Simulation summary

compound, space group, case, functional, "elastic dipole P at charge +1, Fermi level at the valence band maximum, with Pij = P δij (positive for expansion of the host) [eV]"
zinc-blende InP, No. 216, "Se atom occupying a P lattice site, most stable configuration of each charge state", DD-r2SCAN, 3.8